Fr2 I2 K2 O1 (I4/mmm) | PET-MAD-S 1.6 (machine-learned potential) | second-order elastic constant C11: 16.77 GPa | second-order elastic constant C12: 12.81 GPa | second-order elastic constant C13: 3.62 GPa | second-order elastic constant C33: 9.57 GPa | second-order elastic constant C44: -6.90 GPa